CH3CNCH3(ads) → CH3CNCH2(ads) + H(ads) on NiSi(010) (Ni/Si termination, b < a < c) by harmonic transition-state theory on optB88-vdW//rev-vdW-DF2 (remark: the same calculation in rev-vdW-DF2 missed its lab check on barriers) → log10 of the forward rate constant in s⁻¹ at 200 °C 3.6, log10 of the forward rate constant in s⁻¹ at 300 °C 5.0, log10 of the forward rate constant in s⁻¹ at 400 °C 6.1, common logarithm of the rate constant of the back reaction in s⁻¹ per site, at 300 °C and unit coverages 6.8
OH-terminated Si(111) (one OH per top-layer Si), etch step (*Si)3Si(OH) + HF(g) + H2O(g) → (*Si)2SiF(OH) + *SiH + H2O(g) (HF breaking the Si-Si back bond, with H2O as the proton's relay), 1.15 nm² cell by transition-state theory on HSE06-D3(BJ)//r²SCAN+rVV10 with a CCSD(T) cluster correction (remark: r2SCAN+rVV10 missed its lab check on barriers; a higher saddle may lie on the way) → log10 of the rate constant in s⁻¹ for passage from the adsorbed state through the TS at 25 °C -23.7, log10 of the rate constant in s⁻¹ for passage from the adsorbed state through the TS at 250 °C -8.0, log10 of the rate constant in s⁻¹ for passage from the adsorbed state through the TS at 600 °C 0.4
Sn on Mo's site in amorphous MoN, mean over sites by RPBE on r²SCAN geometries (remark: not checked against measurements; a learned potential made the glass; sites were chosen for an easy hop of the host's atom) → E_b(solute–V_Mo), neighbouring pair, positive for attraction 0.72 eV
YF3(010) surface, reaction Y* + 3 F* + 2 HBr(g) → Y vacancy + YFBr2(g) + 2 HF(g) at a top Y atom (originally bonded to 8 F), 1.66 nm² cell by RPBE//r²SCAN+rVV10 (remark: r2SCAN+rVV10 missed its lab check on which materials etch) → ΔE_overall per atom removed 3.58 eV
(101) face of α-cristobalite (SiO2) bearing 4.9 single silanols (≡Si–OH) per square nanometre, reaction O-AlMeCl* + H2O → O-AlMe(OH)* + HCl (co-reactant's ligand exchange; following O-H* + AlMe2Cl → O-AlMeCl* + CH4; the grafted Al is bonded to one O and one OH of the surface), 1.63 nm² cell by r²SCAN+rVV10 (remark: not checked against measurements) → final-state energy with the by-product desorbed, referenced to the isolated reactants 0.14 eV, reaction energy ΔE from non-interacting reactants to adsorbed products, desorption not included -0.16 eV, energy change on desorption of the product molecule (adsorbed → gas) 0.30 eV
reaction NiCp(NO)* → Ni(cyclo[CCHCHCHCH])(NO)* + H* on Al/Ni-terminated NiAl(110) precovered with 3.0 (Cp) per nm², 1.64 nm² cell by optB88-vdW//rev-vdW-DF2 (remark: the same calculation in rev-vdW-DF2 missed its lab check on clean surfaces' barriers) → forward activation barrier from the adsorbed reactant 1.91 eV
interstitial oxygen in the subsurface region of stepped Ru(10-15), the most weakly bound atom of an adsorbed layer of 4.9 O atoms/nm² (5 per cell), with the others left on the surface, most stable site up to 2.15 Å deep by RPBE on rescaled rev-vdW-DF2 geometries (remark: the same calculation in rev-vdW-DF2 missed its lab check on pure metals) → energy with respect to surface-adsorbed O 2.12 eV
atomistic model 4 of SiO2 on the basal planes of 4H-SiC, added F atom (bonded to 1 C at 1.39 Å; 0.4 Å into the amorphous SiO2 from the interface at the Si face (0001) of 4H-SiC) at a regular C-C bond with added 2 F (charge 0; 0.4 Å into the 4H-SiC from the interface at the Si face (0001) of 4H-SiC) in a stack by HSE06 (remark: one small model of the interface; a bond of the stack has broken; the named bond stays whole, and another breaks) → IAO partial charge on F in the ground state -0.32 e
Si0.75Ge0.25(001) channel strained to Si with HfO2/SiO2 as gate dielectric, Si atom (bonded to 3 Si at 2.36 to 2.38 Å and 1 Ge at 2.42 Å; 5.6 Å from the defect's centre; 1.7 Å into the Si0.75Ge0.25 from the Si0.75Ge0.25/SiO2 interface at the channel's upper face) at interstitial H (charge 0; spin moment 1 μB; 1.4 Å into the amorphous SiO2 from the Si0.75Ge0.25/SiO2 interface at the channel's upper face) in a stack by PBEsol ΔSCF on HSE06 geometries (remark: atoms' shifts narrowly missed their lab check; one small model of the interface; the alloy is an ordered stand-in; the mean of any spin-split line; the frozen core made Si's shifts 12% too large in test molecules) → Si 2p core-level shift relative to the same atom in the defect-free structure -0.03 eV
reaction Hf(MeCp)2(NH2)* → Hf(MeCp)2(NH)* + H* on Hf/N-terminated HfN(100) by r²SCAN+rVV10//rev-vdW-DF2 (remark: this method puts whole depositions too far uphill; an adsorbate's ring lies on the surface, and has nearly left its metal) → energy change of the surface reaction, each species adsorbed on its own -0.87 eV
monoclinic ZrO2, complex formed by a Sc atom occupying a Zr lattice site and a N atom occupying an O lattice site, charge +1, at a 3-fold site of O, C1 symmetry, atom: the defect's N, with 1 O, 1 Sc and 1 Zr as neighbours by r2SCAN → ω_E (stiffest axis, all other atoms clamped) 759 1/cm, single-atom vibrational frequency along the axis of intermediate stiffness with all other atoms frozen 536 1/cm, Einstein wavenumber along the softest principal axis (all other atoms fixed) 313 1/cm
zircon (ZrSiO4), Al atom occupying a Si lattice site, charge +1, spin 1, about C2 symmetry, nucleus: Al with 4 O at 1.68 to 1.79 Å, part of the defect, 1.79 Å from the atom with the most spin by HSE06 (remark: a lower, rearranged state exists; the isotropic part lacks core polarization) → ²⁷Al isotropic hyperfine coupling constant -22.5 MHz, ²⁷Al dipolar hyperfine coupling b (A_∥ = a_iso + 2b) 0.81 MHz
gaseous Cu(thd), name: (2,2,6,6-tetramethyl-3,5-heptanedionato)copper by G0W0@ωB97X-D3(BJ)//ωB97X-D3(BJ) (remark: not checked against measurements) → electron binding energy of occupied level 7, numbered downward from the highest with degenerate levels taken together 10.7 eV, electron binding energy of occupied level 8, numbered downward from the highest with degenerate levels taken together 11.6 eV, electron binding energy of occupied level 9, numbered downward from the highest with degenerate levels taken together 11.7 eV, electron binding energy of occupied level 10, numbered downward from the highest with degenerate levels taken together 12.6 eV, electron binding energy of occupied level 11, numbered downward from the highest with degenerate levels taken together 12.7 eV, electron binding energy of occupied level 12, numbered downward from the highest with degenerate levels taken together 13.0 eV
SiC (space group P63mc), Li interstitial at the Si-core 90° basal Shockley partial dislocation, 4H polytype, Burgers vector 1/3⟨1-100⟩, line along ⟨11-20⟩, glide plane (0001), core structure: glide set, with the double-period reconstruction, one defect per 12.3 Å of line by r2SCAN (remark: this method missed its lab check in Si) → binding energy to the dislocation in charge state +1 (positive = attractive) 0.55 eV
beta-Ga2O3, Sr atom occupying a Ga lattice site, charge +2, spin 3/2, on the Ga site with 6 O at a mean 2.00 Å, about Cs symmetry, nucleus: Sr with 7 O at 2.33 to 2.76 Å, part of the defect, 2.38 Å from the atom with the most spin by DD-PBE0 on HSE06 geometries (remark: a lower, rearranged state exists; a state with opposed spins is lower; the ground state is unsure) → ⁸⁷Sr quadrupolar coupling constant C_Q -40.1 MHz, spin density integrated over the atom's Voronoi cell 0.018 electrons
the gas-phase ligand exchange Ti(CH3)Cl3 + SiH(CH3)3 → TiHCl3 + Si(CH3)4 by transition-state theory with Eckart tunneling on ωB97M-V//ωB97X-D3(BJ) (remark: not checked against measurements) → log10 of the fraction of collisions leading to reaction at 100 °C (high-pressure limit) -23.8, log10 of the fraction of collisions leading to reaction at 200 °C (high-pressure limit) -20.2, log10 of the fraction of collisions leading to reaction at 300 °C (high-pressure limit) -17.8, log10 of the fraction of collisions leading to reaction at 400 °C (high-pressure limit) -16.1
bare β-Si3N4(0001), C atom (in C8H19N2Si; bonded to N and 3 C; one of 2 alike) of reacted SiH2(NHtBu)2 (split into C8H19N2Si (on N and Si), H (on Si) and 2 × H (on N)), coverage 0.67 per nm² by r²SCAN+rVV10 (remark: the surface is metastable, as it has a lower form; other products may be lower) → d_C-N 1.49 Å, C-C bond distance 1.53 Å, Δz above the uppermost heavy atom of the adsorbate-free surface 2.4 Å
interstitial hydrogen just below the molybdenum (111) surface, the most weakly bound atom of an adsorbed layer of 9.7 H atoms/nm² (5 per cell), with the others left on the surface, most stable site up to 2.15 Å deep by rev-vdW-DF2 → maximum displacement d_max of any host atom in response to all H in the supercell 0.21 Å, host deformation energy E_def (per cell, all H atoms combined) 0.48 eV
diffusion of the pair of substitutional Ru and a vacancy on Ti sites along the (011) twin boundary in C54 TiSi2, with a the shortest axis and c the longest by RPBE (remark: not checked against measurements) → migration barrier along [01-1] 3.79 eV
t-PbZr0.5Ti0.5O3(001) (space group P4mm) between TiN(001) electrodes in short circuit, 16 cation planes thick, ending in (Zr,Ti)O2 below and PbO above, ordered alloy, rock-salt TiN strained to fit the film, abrupt single-domain model, polarized toward the top interface, planes counted from the interface that the polarization points away from by r²SCAN+rVV10 (remark: not checked against measurements; the electrode is strained by up to 5.5%) → out-of-plane polar shift between the cation and anion sublattices at cation layer 1 0.40 Å, out-of-plane polar shift between the cation and anion sublattices at cation layer 2 0.47 Å, out-of-plane polar shift between the cation and anion sublattices at cation layer 3 0.37 Å, out-of-plane polar shift between the cation and anion sublattices at cation layer 4 0.49 Å, out-of-plane polar shift between the cation and anion sublattices at cation layer 5 0.36 Å, out-of-plane polar shift between the cation and anion sublattices at cation layer 6 0.49 Å
zinc-blende GaAs (space group F-43m), Ir atom occupying a Ga lattice site, in its lowest form at each charge by r2SCAN (remark: the spin is unsure) → algebraically smallest eigenvalue of P_ij, the elastic dipole tensor, in the 0 charge state (positive if the crystal expands) -4.4 eV, intermediate principal elastic dipole component, charge 0 (sign convention: positive = expansive) 0.9 eV, maximum eigenvalue of the elastic dipole tensor P_ij for q = 0 (positive = expansive) 0.9 eV
polar orthorhombic (Pca21) Hf0.5Zr0.5O2 with Y on 6.25% of the cation sites and Ta on 6.25% of the cation sites, (001) film at -2% biaxial strain, one quasi-random Hf14Zr14Y2Ta2O64 cell, uniform polarization reversal with oxygen crossing the cation planes, through Pbcm by r²SCAN+rVV10 (remark: this method missed its lab check; real films switch at far lower fields) → theoretical intrinsic coercivity from the steepest slope of the polarization-reversal path, forward 18.5 MV/cm, intrinsic coercive field for backward switching, from the steepest slope of the energy path 18.7 MV/cm
OH⁻ attack on a SiF3-NHCH3 cluster representing SiCN with Si–N bond rupture in aqueous medium, 3 further explicit waters, etchant at 1 mol/L, associative path by DLPNO-CCSD(T)/CBS//B3LYP-D4 plus ωB97M-V/SMD solvation (remark: this method missed its lab check; ωB97M-V's Si-N barriers are far below those from measured etch rates) → overall free-energy barrier ΔG‡ (25 °C, largest climb from the reactants or any earlier minimum) 44.0 kJ/mol, log10 of the per-bond transition state theory rate in s⁻¹ at 25 °C in 1 M etchant 5.1
gas-phase proton-transfer reaction Al(CH3)2I + HI → Al(CH3)I2 + CH4 by ωB97X-D3(BJ) → activation entropy at 298 K and 1 bar relative to the separated reactants on the singlet surface -147.7 J/(mol K), zero-point energy correction to the activation enthalpy from separated reactants (singlet pathway) 2.2 kJ/mol